With PET-OMAD-S (machine-learned potential), we obtain for Y2PdAg [P4/mmm] a G_VRH of 29.25 GPa, a Hill-averaged Young's modulus of 78.17 GPa, a C11 of 113.5 GPa, a C12 of 63.92 GPa, a C13 of 63.26 GPa and a C33 of 109.0 GPa. With HSE, we obtain for orthorhombic GaZnPdRu [Pmmm] a density of states within about 0.2 eV of the Fermi energy of 0.238 states/eV per atom and an avg. Fermi velocity v_F of 7.661 10⁵ m/s. Calculations on rhombohedral ordered Hg0.4Zn0.6S [R3m] with GGA-PBEsol yield an effective mass of electrons of 0.09 m₀. Calculations on monoclinic ZrLi2KCsS4 [P2] with GGA-PBEsol yield a hole eff. mass (directional harmonic avg.) of 1.247 m₀. Calculations on Pd4Au4Ge [I4/mmm] with GGA-PBEsol yield a formation enthalpy of -0.14 eV per atom. With r²SCAN, we obtain for ScTaAu8 [P4/m] a formation enthalpy of -0.31 eV per atom. With GGA-PBEsol, we obtain for trigonal Pb2Sn4SeTe5 [P3m1] an incompressibility of 47 GPa. With GGA-PBEsol, we obtain for trigonal ordered Hf0.5Zr1.5In [P-3m1] a lattice parameter along the a axis of 4.997 Å, a lattice parameter c of 5.957 Å, a crystallographic density D_x of 8.788 g cm⁻³ and a mean nearest-neighbour (NN) spacing of 2.916 Å.